Simulation summary

## 4H-SiC(0001), with one OH on each top Si atom, ordered monolayer of the silanetriol C8H20O3Si (O-H* + R-Si(OH)3 → O-Si(OH)2R* + H2O, R = octyl)
BEEF-vdW on rev-vdW-DF2 geometries results
remark: not checked against measurements; on the hexagonally stacked one of this polytype's two terraces; the silanes aren't cross-linked; a small difference, which magnifies errors
reaction energy per added molecule (on going from 3.49 to 4.07 per nm², negative if favourable): 0.1 eV
reaction energy per added molecule (on going from 4.07 to 4.88 per nm², negative if favourable): 3.9 eV

## Gd,F-codoped polar orthorhombic ZrO2 (Pca2₁) with Gd on 6.25% of cation sites and F on 3.12% of anion sites, stress-free, one quasi-random Zr30Gd2O62F2 cell, uniform polarization reversal with oxygen crossing the cation planes, through Pbcm
r²SCAN+rVV10 results
mean travel of the anions relative to the cations: 0.718 Å
effective charge of an anion over its travel: -1.96 e

## SiMe3F adsorbed on bare C54-TiSi2(001), coverage 0.64 per nm², intact
r²SCAN+rVV10 results
remark: not checked against measurements; the thin slab distorts; the surface is metastable, as it has a lower form; at best metastable, as a reacted form is lower in r2SCAN+rVV10
adsorption energy (negative if bound): -0.95 eV

## AlN(0001), with NH2 on three in four of the top Al atoms and NH3 on the rest, reaction N-H* + Hf(NO3)4 → N-Hf(NO3)3* + HNO3, 1.00 nm² cell, gas at 10 Pa
transition-state theory on ωB97M-V//r²SCAN+rVV10 results
remark: r2SCAN+rVV10 missed its lab check on sticking probabilities; a higher saddle may lie on the way; an upper limit; the adsorbed molecule has a nearly broken bond; the polar slab has an unscreened field
Arrhenius activation energy of the reaction from the adsorbed state (250 °C): 2.04 eV
log10 of the rate constant of the reaction from the adsorbed state in s⁻¹ (250 °C): -6.1

## amorphous InGaZnO4, O atom (bonded to 1 In, 1 Ga and 1 Zn; 2.88 Å from the defect) at interstitial H (charge +1; as a hydroxyl; nearest metals In at 2.5 Å, In at 2.7 Å, In at 2.7 Å, Ga at 2.7 Å and Ga at 2.8 Å)
r2SCAN results
remark: not checked against measurements; a learned potential made the glass; without the cell's charged background, about 0.2 eV higher per unit of positive charge; with the core hole its sign may differ
initial-state O 1s binding-energy shift (relative to its element's mean in the defect-free film): -0.16 eV
initial-state O 1s binding-energy shift (relative to the same atom without the defect): 0.05 eV

## reaction AlCpI2* → AlCpI* + I* on Al/Ir-terminated IrAl(110)
harmonic transition-state theory on optB88-vdW//rev-vdW-DF2 results
remark: the same calculation in rev-vdW-DF2 missed its lab check on barriers; no saddle was found on the path
log10 of the forward rate constant in s⁻¹ (200 °C): 10.2
log10 of the forward rate constant in s⁻¹ (300 °C): 10.9
log10 of the forward rate constant in s⁻¹ (400 °C): 11.3
log10 of the backward rate constant in s⁻¹ (300 °C, per site at unit coverages): 7.7
log10 of the reaction probability per collision from the gas (300 °C): 0.0

## amorphous InZnO_x (In/Zn = 1/3), Zn atom (bonded to 4 O at 1.97 to 2.00 Å) (the lower in coupling of 2 such), defect-free, quenched sample 1
r2SCAN results
remark: such values missed their lab check; a learned potential made the glass; the sign means little, as η is near 1
quadrupole coupling C_Q of ⁶⁷Zn: -14.9 MHz
field-gradient asymmetry η: 0.94

## yttrium-doped HfO2 in the polar Pca2_1 phase, Y on 18.8% of cation sites with compensating V_O on 4.69% of O sites, stress-free, one quasi-random Hf26Y6O61 cell
r²SCAN+rVV10 results
remark: not checked against measurements; the polar phase is strongly distorted
Hill bulk modulus: 214 GPa
Hill shear modulus: 93 GPa

## dimer-reconstructed Si(100)-(2×1) surface with each dimer atom capped by one Cl, etch step (*Si)SiCl3 + *Si-Cl → *Si-*Si + SiCl4(g) (SiCl4 leaving, with a neighbour's Cl; once the site has reacted with 2 Cl2), 1.18 nm² cell
rev-vdW-DF2//r²SCAN+rVV10 results
remark: not checked against measurements; includes the strain of a crowded layer
reaction energy (to the separated products, at the best site found): -1.05 eV
reaction energy (to the adsorbed products, before desorption): -0.54 eV

## nickel monoaluminide (Pm-3m, cubic), Ni_Al at the (110) APB, with a shift of 1/2[1-11], after sliding sideways from the ideal structure
r2SCAN results
remark: not checked against measurements; the reference site may not be converged
segregation energy (on the site nearest the fault plane, negative if bound): -0.216 eV

## a vacancy of Mo in free-standing monolayer MoS2 (2H) under 2% biaxial compression
HSE06 results
remark: such sites, shapes and spins missed their lab check
net spin moment (charge 0): 0.0 μB
net spin moment (charge -1): 1 μB
net spin moment (charge -2): 2 μB

## ruthenium aluminide (Pm-3m, cubic), Hf atom occupying an Al lattice site (Hf_Al)
LAK + defect scattering theory results
remark: not checked against measurements
residual resistivity in the dilute limit: 3.62 μΩ cm per at.%